{"compound": "palmierite-type strontium orthovanadate", "system": "Al incorporated on the vanadium sublattice, 12.5% Al doping", "method": "hybrid DFT (HSE06)", "net μ_spin per cell [μ_B]": 2}
{"compound": "InMgSc2", "space_group": "Cmcm, orthorhombic", "system": "neutral Sc vacancy defect, supercell of 32 atoms", "method": "DFT (PBEsol)", "density of electronic states g(E) within roughly 0.4 eV on either side of the Fermi level [states/eV per atom]": 0.831}
{"compound": "CoRh5(10-10) surface", "space_group": "P-3m1, trigonal", "system": "6.9 Å thick", "method": "r2SCAN+rVV10", "remark": "doubtful: it includes the strain energy of another functional's geometry", "surface energy [J/m2]": 2.83}
{"compound": "cesium tetrachloroplatinate", "space_group": "P4/mmm, tetragonal", "system": "neutral Cs vacancy defect, 28-atom supercell, referenced to the pure elements", "method": "WC", "remark": "doubtful: it includes the strain energy of another functional's geometry", "formation energy [eV]": 4.81}
{"compound": "VGe2", "space_group": "I4/mmm", "system": "neutral B interstitial, 27-atom cell, V-rich", "method": "hybrid DFT (HSE06)", "remark": "doubtful: it includes the strain energy of another functional's geometry", "formation energy [eV]": 0.87}
{"compound": "AuCs3Ge4(100) surface", "space_group": "Pmmn, orthorhombic", "system": "17.8 Å thick", "method": "hybrid DFT (HSE06)", "mean NN distance [angstrom]": 2.933, "film thickness measured between the outermost atomic centers [angstrom]": 17.21, "shortest interatomic distance d_min [angstrom]": 2.537}
{"compound": "HfZrSSe3", "space_group": "Cm", "system": "sheet, 3 layers", "method": "r2SCAN+D3(BJ)", "remark": "doubtful", "E_vac − E_CBM [eV]": 5.19}
{"compound": "ordered Cd0.5Hg0.5Se0.5Te0.5", "space_group": "P1, triclinic", "system": "Cu incorporated on the Hg sublattice (site 2 of 3), 1 of 9 replaced", "method": "hybrid DFT (HSE06)", "theoretical width of the largest electronic gap close to EF [eV]": 0.520, "theoretical gap between the highest occupied and lowest unoccupied levels [eV]": 0.000}